DFT (r2SCAN) run on RbCe3HgO7 (rubidium cerium mercury oxide) (#12) finished: ΔHf = -2.96 eV/atom
hybrid DFT (HSE06) run on intermetallic ScPt3Al (#65) finished: calculated energy band gap = 0.00 eV
DFT (r2SCAN) run on rutile-type ZrO2 (P42/mnm), (110) surface finished: VBM depth below vacuum = 7.46 eV
r2SCAN+rVV10 run on GeMoSe5 (#1), no spin finished: mean atomic volume = 26.6 Å³ per atom
DFT (r2SCAN) run on La2YCuO5 (Cm) finished: magnetic moment = 0.00 μB per atom
DFT (r2SCAN) run on BaY3InSi2 (Pnma) finished: ΔHf = -0.63 eV/atom
PBEsol+DMFT at 600 K with a fixed double counting, paramagnetic run on Ni3PdH (nickel palladium hydride) (#221), double counting: fixed, kelvin: 600 finished: calculated paramagnetic-phase band gap from dynamical mean-field theory = 0.0 eV, DMFT quasiparticle mass enhancement m*/mb = 2.00, DMFT Sommerfeld coefficient per mole of formula units = 38.7 mJ/(mol K²), largest screened local moment along one axis from paramagnetic DMFT = 0.30 μ_B, maximum DMFT instantaneous local moment √⟨m_z²⟩ = 1.02 μ_B
r2SCAN+U run on NiGe2O6 (P42/mnm) finished: crystal density = 6.08 g/cc